* Ti lattice-matched in-plane to an Rh(110) substrate: r2SCAN+rVV10 biaxial strain ε vs. fcc (110) at equal volume per atom (tensile > 0) -7.5 %
* Au lattice-matched in-plane to an Ag(111) substrate: r2SCAN+rVV10 epitaxial strain vs. relaxed fcc (111) of the film material (tension > 0) -0.6 %
* Os lattice-matched in-plane to an Cu(100) substrate: r2SCAN+rVV10 biaxial strain ε vs. fcc (100) at equal volume per atom (tensile > 0) -6.7 %
* Zn lattice-matched in-plane to an Hf(0001) substrate: r2SCAN+rVV10 film strain from lattice mismatch, own HCP (0001) reference (+ = tensile, − = compressive) 22.8 %, biaxial strain ε vs. fcc (111) at equal volume per atom (tensile > 0) 17.2 %
* W lattice-matched in-plane to an Ta(110) substrate: r2SCAN+rVV10 equibiaxial mismatch strain ε_xx = ε_yy relative to the film's own bcc (110) (tensile > 0) 4.2 %
* Re lattice-matched in-plane to an Au(110) substrate: r2SCAN+rVV10 biaxial strain ε vs. fcc (110) at equal volume per atom (tensile > 0) 5.7 %
* Ta lattice-matched in-plane to an Au(100) substrate: r2SCAN+rVV10 equibiaxial mismatch strain ε_xx = ε_yy relative to the film's own bcc (100) (tensile > 0) -12.0 %, biaxial strain ε vs. fcc (100) at equal volume per atom (tensile > 0) -1.2 %
* Cu lattice-matched in-plane to an Ti(0001) substrate: r2SCAN+rVV10 epitaxial strain vs. relaxed fcc (111) of the film material (tension > 0) 16.3 %
* Au lattice-matched in-plane to an Pt(110) substrate: r2SCAN+rVV10 epitaxial strain vs. relaxed fcc (110) of the film material (tension > 0) -4.3 %
* Nb lattice-matched in-plane to an W(110) substrate: r2SCAN+rVV10 equibiaxial mismatch strain ε_xx = ε_yy relative to the film's own bcc (110) (tensile > 0) -4.0 %
* coherently strained Ag film on a WS2 monolayer: r2SCAN+rVV10 epitaxial strain vs. relaxed fcc (111) of the film material (tension > 0) 10.0 %
* Ni lattice-matched in-plane to an Ir(111) substrate: r2SCAN+rVV10 epitaxial strain vs. relaxed fcc (111) of the film material (tension > 0) 10.6 %
* pseudomorphic Rh on bare ZrN(100): r2SCAN+rVV10 epitaxial strain vs. relaxed fcc (100) of the film material (tension > 0) 20.8 %, coherency strain relative to bcc (100) with the same volume per atom (tensile positive) 7.6 %
* Pb lattice-matched in-plane to an Zr(0001) substrate: r2SCAN+rVV10 epitaxial strain vs. relaxed fcc (111) of the film material (tension > 0) -7.7 %
* pseudomorphic Re on Ta(100): r2SCAN+rVV10 coherency strain relative to bcc (100) with the same volume per atom (tensile positive) 7.0 %
* copper film strained to the in-plane lattice constant of bare, tantalum-terminated θ-TaN(0001): r2SCAN+rVV10 epitaxial strain vs. relaxed fcc (111) of the film material (tension > 0) 16.4 %
* Pd lattice-matched in-plane to an Pt(111) substrate: r2SCAN+rVV10 epitaxial strain vs. relaxed fcc (111) of the film material (tension > 0) 0.9 %
* pseudomorphic Au film on the bare TiN(100) surface: r2SCAN+rVV10 epitaxial strain vs. relaxed fcc (100) of the film material (tension > 0) 3.0 %
* Mo lattice-matched in-plane to an W(100) substrate: r2SCAN+rVV10 equibiaxial mismatch strain ε_xx = ε_yy relative to the film's own bcc (100) (tensile > 0) 0.6 %
* Al lattice-matched in-plane to an Mo(100) substrate: r2SCAN+rVV10 epitaxial strain vs. relaxed fcc (100) of the film material (tension > 0) 11.4 %, coherency strain relative to bcc (100) with the same volume per atom (tensile positive) -0.7 %
* Re lattice-matched in-plane to an Ag(111) substrate: r2SCAN+rVV10 film strain from lattice mismatch, own HCP (0001) reference (+ = tensile, − = compressive) 4.8 %
* Co lattice-matched in-plane to an Pt(111) substrate: r2SCAN+rVV10 film strain from lattice mismatch, own HCP (0001) reference (+ = tensile, − = compressive) 12.7 %
* Ir lattice-matched in-plane to an Au(111) substrate: r2SCAN+rVV10 epitaxial strain vs. relaxed fcc (111) of the film material (tension > 0) 7.0 %